ScSi (space group Cmcm) | r2SCAN + defect scattering theory (remark: not checked against measurements; it's magnetic in only some functionals) | Δρ_0 per at.% excess Sc, Si-vacancy-compensated, dilute limit: 95.4 micro-ohm cm